First-principles data

Task: estimate the ωB97M-V on a saddle from the learned potential OrbMol-v2 result for the gas-phase oxidative addition Ru(PhEt) + SiH4 → RuH(PhEt)(SiH3) (PhEt: ethylbenzene) (remark: not checked against measurements; DFT didn't confirm this saddle).
Answer: singlet TS electronic energy with respect to the isolated reactants 41.0 kJ mol⁻¹

Q: What does r²SCAN-D4 on a saddle from the learned potential OrbMol-v2 give for the gas-phase ligand exchange Rh(Me-amd)(CO)2 + AlH3 → RhH(CO)2 + AlH2(Me-amd) (Me-amd: N,N'-dimethylacetamidinate) (remark: not checked against measurements; DFT didn't confirm this saddle)?
A: The Eel(TS) − Eel(separated reactants) for singlet step 2 of 2 is -173.0 kJ mol⁻¹.

Q: What does r²SCAN-D4 on a saddle from the learned potential OrbMol-v2 give for the gas-phase abstraction Ir(MeCp)(chd) + Cl → Ir(cyclo[C(CH2)CHCHCHCH])(chd) + HCl (chd: 1,3-cyclohexadiene) (remark: not checked against measurements; DFT didn't confirm this saddle)?
A: The saddle-point electronic energy relative to the reactant asymptote on the doublet potential energy surface is -77.5 kJ mol⁻¹.

Task: estimate the r²SCAN-D4 on a saddle from the learned potential OrbMol-v2 result for the gas-phase oxidative addition Ru(PhEt) + CH3CH2I → Ru(C2H5)(PhEt)I (PhEt: ethylbenzene) (remark: not checked against measurements; DFT didn't confirm this saddle; backside and radical paths weren't searched).
Answer: singlet TS electronic energy with respect to the isolated reactants -62.0 kJ mol⁻¹ and transition-state electronic energy relative to the separated reactants (triplet path) -90.3 kJ/mol

Q: What does r²SCAN-D4 on a saddle from the learned potential OrbMol-v2 give for the vapor-phase oxidative addition (OA) step RhCl3 + NH3 → RhH(NH2)Cl3 (remark: not checked against measurements; DFT didn't confirm this saddle; a ground state's spin is unsure)?
A: The singlet TS electronic energy with respect to the isolated reactants is 78.8 kJ mol⁻¹.

Q: What does PW6B95-D3(BJ) on a saddle from the learned potential OrbMol-v2 give for the gas-phase protolysis RhCp(CO)2 + HCl → RhCl(CO)2 + CpH (remark: not checked against measurements; DFT didn't confirm this saddle)?
A: The singlet TS electronic energy with respect to the isolated reactants is 85.3 kJ mol⁻¹.

Q: What does ωB97M-V on a saddle from the learned potential OrbMol-v2 give for the gas-phase ligand exchange SiCl(CH3)3 + Zn(C2H5)2 → SiCl(CH2CH3)(CH3)2 + Zn(C2H5)(CH3) (remark: not checked against measurements; DFT didn't confirm this saddle)?
A: The singlet TS electronic energy with respect to the isolated reactants is 161.7 kJ mol⁻¹.

Task: estimate the PW6B95-D3(BJ) on a saddle from the learned potential OrbMol-v2 result for the gas-phase protolysis PtCl2(CO)2 + CH3OH → Pt(CH3O)Cl(CO)2 + HCl (remark: not checked against measurements; DFT didn't confirm this saddle).
Answer: Eel(TS) − Eel(separated reactants) for singlet step 2 of 2 78.9 kJ mol⁻¹